PET-OMat-S (machine-learned potential) gives ordered Hf1.5Ti0.5Pb (Fmm2) a heat of formation of 0.10 eV atom⁻¹. r2SCAN meta-GGA gives As2 Pd1 Rb2 (Cmcm) a heat of formation of -0.63 eV atom⁻¹. DFT (PBEsol) gives Li2 O4 P1 Tl1 (I-42m) a heat of formation of -2.05 eV atom⁻¹. PET-MAD-S 1.6 (machine-learned potential) predicts that Ag1 Cs1 I2 (P4/nmm) has a heat of formation of -1.17 eV atom⁻¹.